DFT results

| Compound | Symmetry | Method | Remark | Formation energy from the elements [eV/atom] |
|---|---|---|---|---|
| AlSbO2Se2 | Cmmm | PW91 | doubtful: it includes the strain energy of another functional's geometry | -0.93 |